Calculated properties

[r2SCAN meta-GGA] Pb₃Th₅B (space group P6₃/mcm): enthalpy of formation = -0.49 eV per atom